| Compound | Space group | Case | Theory | Result |
|---|---|---|---|---|
| Ga3Al3N5As | Cm | +2% biaxial strain in the (001) plane | PBE | theoretical electronic band gap 0.00 eV |
| VNbO4 | Pmmm | - | PBE | lattice parameter along the a axis 2.976 angstrom; cell parameter along the b axis 6.690 angstrom; c lattice constant 6.731 angstrom; calculated density 5.151 g/cm³; mean nearest-neighbour (NN) spacing 1.993 angstrom; smallest first-neighbour distance of oxygen 1.988 angstrom |